First-principles data

Zr$_{4}$Sn [Imma] by DFT (r2SCAN) -> reflectivity at 450 nm 51 %, reflectivity at 550 nm 53 %, reflectivity at 633 nm 56 %, reflectivity at 650 nm 56 %
TiCrMn2 [Fm-3m] by DFT (r2SCAN) -> Ti atomic magnetic moment μ(Ti) -1.13 μ_B, Cr atomic magnetic moment μ(Cr) -3.04 μ_B, Mn atomic magnetic moment μ(Mn) 2.94 μ_B
La$_{4}$NiIr$_{3}$ [Pmm2] by DFT (r2SCAN) -> mean net atomic charge of La from Bader analysis 1.36 e, mean net atomic charge of Ni from Bader analysis -0.87 e, mean net atomic charge of Ir from Bader analysis -1.53 e
Ti$_{2}$CrIr [Fm-3m] by DFT (r2SCAN) -> abs(m$_{spin}$) on Ti (SOC) 0.41 μ_B, abs(m$_{spin}$) on Cr (SOC) 1.66 μ_B, total spin moment M$_{spin}$ with spin–orbit coupling (SOC) 0.84 μB per formula unit
Rb$_{2}$CoF$_{6}$ [Fm-3m] by r2SCAN+U -> formation energy relative to the convex hull 0.0 meV per atom, density 3.82 g/cc
Ag$_{3}$InGa$_{2}$ [Pmmn] by DFT (r2SCAN) -> Bader volume averaged over Ag sites 18.7 Å3, Bader volume averaged over In sites 19.2 Å3, Bader volume averaged over Ga sites 17.1 Å3
SrCaMgBi$_{2}$ [Cmc2$_{1}$] by r2SCAN+rVV10 -> second-order elastic constant C$_{11}$ 82.6 GPa, second-order elastic constant C$_{12}$ 30.2 GPa, second-order elastic constant C$_{13}$ 21.6 GPa, second-order elastic constant C$_{22}$ 64.7 GPa, second-order elastic constant C$_{23}$ 14.7 GPa, second-order elastic constant C$_{33}$ 47.7 GPa
LiSbBr$_{4}$ [P2/m] by r2SCAN+rVV10 -> conduction-band effective mass along b 0.26 m0, electron effective mass m$_{e}$* at 14° to [101] 0.85 m0, electron effective mass m$_{e}$* at 12° to [10−1] 1.0 m0